DFT results

According to r2SCAN meta-GGA, C_N (site 1 of 3) in N5Sc4Y (No. 166) (1/15 substitution) has an a of 3.250 Å, a c of 39.97 Å, a doped-site bond distance d_avg, averaged over the 6 nearest neighbours of 2.365 Å and a lattice volume change on a per-atom basis of 0.788 %.
At the mBEEF level, neutral V_O in NOSc2 (No. 166) (28-atom cell, chemical potentials of the pure elements) (remark: doubtful: it includes the strain energy of another functional's geometry) shows a defect formation energy of 6.50 eV.